First-principles data

* clean rutile TiO₂(110) slab, ordered monolayer of the alcohol C18H38O (R-OH → RO* + H*, R = octadecyl, H* on a surface anion): r²SCAN+rVV10 on rev-vdW-DF2 geometries (remark: not checked against measurements; sensitive to the slab's thickness; a small difference, which magnifies errors; at one density or more, protons moved, so the layer isn't quite the equation's product) incremental reaction energy per added molecule (2.61 → 3.49 nm⁻², negative if exothermic) -3.1 eV
* bare RuO2(110), ordered monolayer of the phosphonic acid C12H27O3P (R-PO(OH)2 → RPO3H* + H*, R = dodecyl, H* on a surface anion): BEEF-vdW on rev-vdW-DF2 geometries (remark: not checked against measurements; r2SCAN+rVV10's magnetism here may be an artefact; a small difference, which magnifies errors; at one density or more, not every molecule is bonded to the surface; at one density or more, protons moved, so the layer isn't quite the equation's product; at one density or more, without spin, though the layer may be magnetic; at one density or more, a proton has passed between the heads, so the equation gives their average form) incremental reaction energy per added molecule (3.40 → 5.10 nm⁻², negative if exothermic) -1.5 eV
* bare tetragonal SrTiO3(001), TiO2-ended, ordered monolayer of the phosphonic acid C8H19O3P (R-PO(OH)2 → RPO3H* + H*, R = octyl, H* on a surface anion): r²SCAN+rVV10 on rev-vdW-DF2 geometries (remark: not checked against measurements; a small difference, which magnifies errors; at one density or more, a proton has passed between the heads, so the equation gives their average form) incremental reaction energy per added molecule (3.30 → 4.95 nm⁻², negative if exothermic) -1.9 eV
* bare rutile GeO2(110), ordered monolayer of the amine C4H11N (R-NH2 → RNH2*, R = butyl): optB88-vdW on rev-vdW-DF2 geometries (remark: not checked against measurements; sensitive to the slab's thickness; a small difference, which magnifies errors) incremental reaction energy per added molecule (2.80 → 3.74 nm⁻², negative if exothermic) -1.1 eV
* pristine (101̄0) surface of wurtzite ZnO, ordered monolayer of the thiol C6H6S (R-SH → RS* + H*, R = phenyl, H* on a surface anion): rev-vdW-DF2 (remark: not checked against measurements; a small difference, which magnifies errors) incremental reaction energy per added molecule (2.39 → 2.98 nm⁻², negative if exothermic) -2.1 eV, incremental reaction energy per added molecule (2.98 → 3.98 nm⁻², negative if exothermic) -1.7 eV
* clean rutile SnO₂(110) slab, ordered monolayer of the carboxylic acid C12H24O2 (R-COOH → RCOO* + H*, R = undecyl, H* on a surface anion): rev-vdW-DF2 (remark: not checked against measurements; sensitive to the slab's thickness; a small difference, which magnifies errors; at one density or more, not every molecule is bonded to the surface; at one density or more, protons moved, so the layer isn't quite the equation's product) incremental reaction energy per added molecule (3.11 → 4.66 nm⁻², negative if exothermic) -1.8 eV